Within DFT-HSE06, Ba2PdTiO6 (P3m1) is found to have a net spin moment of 0.00 μ_B/atom.

Within DFT-PBEsol, PdPb2 (Fm-3m) is found to have a net spin moment of 0.00 μ_B/atom.

Within DFT-r2SCAN, magnesium metagermanate (Ibca) is found to have a net spin moment of 0.00 μ_B/atom.

NbMoO5Cl (Pm) was studied in optB86b-vdW, where its net spin moment equals 0.00 μ_B/atom.

Within DFT-r2SCAN, RaSiO3 (Cmc21) is found to have a net spin moment of 0.00 μ_B/atom.

Within DFT-r2SCAN, Ba2Au2GeSi (P-6m2) is found to have a net spin moment of 0.00 μ_B/atom.

calcite-type indium(III) borate (R-3c) was studied in B3LYP, where its net spin moment equals 0.00 μ_B/atom.

Within r²SCAN+rVV10, RbSrPSe2S2 (Pnma) is found to have a net spin moment of 0.00 μ_B/atom.

Within r²SCAN+rVV10, bismuth selenide bromide (Pmmn) is found to have a net spin moment of 0.00 μ_B/atom.

NiNbTe2 (Pmna) was studied in r²SCAN+rVV10, where its net spin moment equals 0.00 μ_B/atom.

LaBi2Te (Cmcm) was studied in r²SCAN+rVV10, where its net spin moment equals 0.00 μ_B/atom.

Within DFT-r2SCAN, RbZr3C2O2 (P3m1) is found to have a net spin moment of 0.00 μ_B/atom.

Within r²SCAN+D4, lithium tetrachloroiodate (C2/c) is found to have a net spin moment of 0.00 μ_B/atom.

CaYAgS3 (P-3m1) was studied in DFT-r2SCAN, where its net spin moment equals 0.00 μ_B/atom.

Within r²SCAN+rVV10, Ca2Ag2I (R-3m) is found to have a net spin moment of 0.00 μ_B/atom.

Within DFT-PBE, Nb3Re3Si2P (P-62m) is found to have a net spin moment of 0.00 μ_B/atom.